Calculated properties

We ran GGA-PBEsol on the monoclinic MoTiHf2Si2 (100) surface in P2_1/m, no. 11 (13.8 Å thick) and found that its density of states within about 0.2 eV of the Fermi energy is 0.643 states/eV per atom.

We ran r2SCAN meta-GGA on PtAg5 in P-62m and found that its density of states within about 0.2 eV of the Fermi energy is 0.271 states/eV per atom.

When hexagonal In3AgRh2La3 in P-62m, no. 189 is calculated with HSE06 hybrid DFT (remark: doubtful: it includes the strain energy of another functional's geometry), the heat of formation is -0.76 eV/atom.

When oxygen-site hydrogen (site 3 of 7) in monoclinic Ti2Al2GeO9 in C2/m, no. 12 (1 out of 18) is calculated with GGA-PBEsol (remark: doubtful), the net spin magnetisation per cell is 0.500 μ_B and the maximum local spin moment is 0.132 μ_B.

We ran HSE03 on the tetragonal IrLaMgSi2 (100) surface in I-4m2, no. 119 (6.2 Å thick) and found that its density of states within about 0.2 eV of the Fermi energy is 0.445 states/eV per atom.

We ran rev-vdW-DF2 on yttrium-site zirconium (14-fold site) in hexagonal In2PdY6 in P-62m, no. 189 (1 out of 18) (remark: doubtful: it includes the strain energy of another functional's geometry) and found that its energy of substitution is 0.42 eV.

We ran DFT-LDA on the (110) surface of CaMgAuIn in Cmc21 (8.2 Å film) (remark: doubtful) and found that its density of states within about 0.2 eV of the Fermi energy is 0.559 states/eV per atom.

We ran HISS on tetragonal AlScGe in P4/nmm, no. 129 and found that its calculated electronic band gap is 0.00 eV.

When Mn5Si3-type Zr5Si3 is calculated with r²SCAN+rVV10, the density of states within about 0.4 eV of the Fermi energy is 0.481 states/eV per atom.

When a neutral C interstitial in RhZn15 in P312 (48-atom cell) is calculated with r2SCAN meta-GGA, the largest host-atom relaxation distance is 0.176 Å.

When monoclinic ordered Ba0.5Ca0.5B2F8 in C2/m, no. 12 is calculated with SOGGA (remark: doubtful), the reciprocal of the direction-averaged inverse hole effective mass is 4.540 m_e.

When the (11-20) surface of HfZrAsP in P-3m1 (3.7 Å film) is calculated with rev-vdW-DF2 (remark: doubtful: it includes the strain energy of another functional's geometry), the E_surf is 1.54 J/m2.

We ran AM05 on a neutral hydrogen interstitial defect in monoclinic GaIr2 in P2/m, no. 10 (24 atoms per supercell) and found that its density of states within about 0.4 eV of the Fermi energy is 0.530 states/eV per atom.

When As substituting for C in H3Sn2PCO3Cl2 in P-1 (1 in 4) is calculated with HSE06 hybrid DFT (remark: doubtful: it includes the strain energy of another functional's geometry), the energy of substitution is 3.46 eV.

When orthorhombic FeCr2 in Fmmm, no. 69 is calculated with r2SCAN meta-GGA, the density of states within about 0.4 eV of the Fermi energy is 0.729 states/eV per atom, the spin polarisation near the Fermi level is 18.18 % and the maximum local spin moment is 2.477 μ_B.

When the cubic GaCoFeCr (110) surface in F-43m, no. 216 (6.0 Å thick) is calculated with vdW-DF (remark: doubtful), the workfunction is 4.55 eV.

Measurements on undoped VLuO4 (I41/amd) find a band gap of 3.8 eV (single crystal). When lutetium-site rhodium in monoclinic VLuO4 in C2/c, no. 15 (1 out of 4) is calculated with r²SCAN+rVV10, the calculated width of the largest electronic gap close to E_F is 0.655 eV and the calculated HOMO-LUMO gap is 0.655 eV.

We ran HSE06 hybrid DFT on the hexagonal Sn3NiRh2La3 (10-10) surface in P-62m, no. 189 (6.5 Å thick) and found that its density of states within about 0.2 eV of the Fermi energy is 0.331 states/eV per atom.

We ran r2SCAN meta-GGA on hexagonal In5Sr in P6/mmm, no. 191 and found that its heat of formation is -0.30 eV/atom.

When monoclinic Ge2SnCl4F4 in C2/m, no. 12 is calculated with DFT-LDA (remark: doubtful: it includes the strain energy of another functional's geometry), the ΔH_mix relative to Ge2SnF8 (C2/m) and Ge2SnCl8 (C2/m) is 16.20 meV/atom.

We ran HSEsol on monoclinic SnInAu in C2/m, no. 12 and found that its density of states within about 0.4 eV of the Fermi energy is 0.378 states/eV per atom.

When tetragonal Pd4Te in P-42_1c, no. 114 is calculated with optB88-vdW, the density of states within about 0.2 eV of the Fermi energy is 0.420 states/eV per atom.

When the (100) surface of Y2MnAsO8 in I-4m2 (3.5 Å film) is calculated with r²SCAN+rVV10, the maximum local spin moment is 1.524 μ_B.

When neutral molybdenum on the phosphorus site (site 3 of 6) in monoclinic ordered W0.25Mo0.75P1.5As0.5 in Cm, no. 8 (36 atoms per supercell, pure elements as reference) is calculated with MACE-MPA-0 (machine-learned potential), the defect formation energy is 2.12 eV.